First-principles data

orthorhombic Sr₃NbTi₂O₉ [Cmmm], neutral V_{O} (site 2 of 4), 30-atom cell, from the pure elements | DFT (PBEsol) | formation energy 6.0 eV
LiNbO3-type zinc metatitanate [R3c], As_{O}, 1 in 24 | hybrid DFT (HSE06) | calculated widest gap near the Fermi level 1.545 eV | calculated gap between filled and empty levels 1.545 eV | net spin moment of the cell 1 μB | largest spin moment on one atom 0.351 μB [lab value: undoped ZnTiO3 (R-3): band gap = 3.06 eV]